* tetragonal Ba<sub>2</sub>IrZnN (space group P4/mmm): DFT-PBEsol (remark: without LO-TO splitting) maximum zone-center phonon frequency (no LO-TO splitting) 823 cm^-1